First-principles data

| Crystal | Space group | System | Method | Remark | Result |
|---|---|---|---|---|---|
| tetragonal BaO<sub>3</sub>Ti | - | Cl<sub>O</sub> center, Wyckoff 1b, (x, y, z) = (0.5, 0.5, 0.04) | DFT-HSE06 | further charges may be stable; By its imaginary polar vibration the perfect crystal would distort at 0 K, and these numbers are for the undistorted form | zero-phonon line for hole capture in charge state 0 3.13 eV; relaxation energy E<sub>rel</sub> (hole capture, initial charge 0) 0.71 eV; average phonon energy for hole capture in charge state 0 81 meV; lower bound to the Huang-Rhys S factor for hole capture at a centre in charge state 0 8.8; ΔE<sub>b</sub> (classical, nonradiative hole capture, q = 0) 2.05 eV; luminescence band maximum for radiative capture of a hole by the defect with charge 0 2.42 eV |
| δ′-O<sub>3</sub>SiSr | P2<sub>1</sub>/c | V<sub>Si</sub> center, reduced coordinates (0.16, 0.09, 0.41), position 4e | r²SCAN with HSE06 band edges | - | zero-phonon line for hole capture in charge state -2 3.51 eV; relaxation energy E<sub>rel</sub> (hole capture, initial charge -2) 1.58 eV; average phonon energy for hole capture in charge state -2 55 meV; ΔE<sub>b</sub> (classical, nonradiative hole capture, q = -2) 0.59 eV; luminescence band maximum for radiative capture of a hole by the defect with charge -2 1.93 eV; emission FWHM at room temperature for hole capture in charge state -2 0.78 eV |
| O<sub>4</sub>SnTi | I4<sub>1</sub>md | H<sub>i</sub> center | r²SCAN with HSE06 band edges | further charges may be stable | zero-phonon line for hole capture in charge state 0 3.18 eV; relaxation energy E<sub>rel</sub> (hole capture, initial charge 0) 0.80 eV; average phonon energy for hole capture in charge state 0 80 meV; lower bound to the Huang-Rhys S factor for hole capture at a centre in charge state 0 10.1; ΔE<sub>b</sub> (classical, nonradiative hole capture, q = 0) 1.76 eV; luminescence band maximum for radiative capture of a hole by the defect with charge 0 2.38 eV |
| Ba<sub>3</sub>Nb<sub>2</sub>O<sub>9</sub>Zn | P-3m1 | F<sub>O</sub> center, Wyckoff position 6i (0.17, 0.83, 0.68) | r²SCAN with HSE06 band edges | further charges may be stable | zero-phonon line for hole capture in charge state 0 3.92 eV; relaxation energy E<sub>rel</sub> (hole capture, initial charge 0) 0.86 eV; average phonon energy for hole capture in charge state 0 77 meV; lower bound to the Huang-Rhys S factor for hole capture at a centre in charge state 0 11.2; ΔE<sub>b</sub> (classical, nonradiative hole capture, q = 0) 2.69 eV; luminescence band maximum for radiative capture of a hole by the defect with charge 0 3.05 eV |
| BaAsSe3 | P21/c | Br on Se's site, site 4e at 0.13 0.19 0.95 | r²SCAN+rVV10 with HSE06 band edges | further charges may be stable | ZPL position for electron capture by a center of charge +1 1.23 eV; E<sub>rel</sub> (e⁻ capture at q = +1) 0.66 eV; mean phonon energy ħω for electron capture at q = +1 14 meV; Huang–Rhys factor S (lower bound, electron capture, q = +1) 47.4; classical electron capture barrier for charge state +1 0.12 eV; E<sub>em</sub> (radiative e⁻ capture, initial charge +1) 0.57 eV |
| SiN2 | Pa-3 | O on N's site | r²SCAN with HSE06 band edges | - | ZPL position for electron capture by a center of charge 0 4.15 eV; E<sub>rel</sub> (e⁻ capture at q = 0) 1.18 eV; mean phonon energy ħω for electron capture at q = 0 95 meV; Huang–Rhys factor S (lower bound, electron capture, q = 0) 12.3; classical electron capture barrier for charge state 0 1.87 eV; E<sub>em</sub> (radiative e⁻ capture, initial charge 0) 2.97 eV |
| Ruddlesden-Popper HfO<sub>4</sub>Sr<sub>2</sub> | - | Hf<sub>i</sub> center | r²SCAN with HSE06 band edges | further charges may be stable; The perfect crystal gains by a distortion that a defect or a carrier set off in another calculation, so it is probably unstable at 0 K, and these numbers are for the undistorted form | zero-phonon line for hole capture in charge state +2 3.86 eV; relaxation energy E<sub>rel</sub> (hole capture, initial charge +2) 1.15 eV; average phonon energy for hole capture in charge state +2 47 meV; ΔE<sub>b</sub> (classical, nonradiative hole capture, q = +2) 1.59 eV; luminescence band maximum for radiative capture of a hole by the defect with charge +2 2.71 eV; emission FWHM at room temperature for hole capture in charge state +2 0.65 eV |
| Al<sub>2</sub>As<sub>3</sub>In | Cc | V<sub>As</sub> center, on the 4a site, fractional coordinates 0.14, 0.09, 0.39 | r²SCAN+rVV10 with HSE06 band edges | - | ZPL position for electron capture by a center of charge 0 1.04 eV; E<sub>rel</sub> (e⁻ capture at q = 0) 0.49 eV; mean phonon energy ħω for electron capture at q = 0 16 meV; Huang–Rhys factor S (lower bound, electron capture, q = 0) 30.2; classical electron capture barrier for charge state 0 0.15 eV; E<sub>em</sub> (radiative e⁻ capture, initial charge 0) 0.55 eV |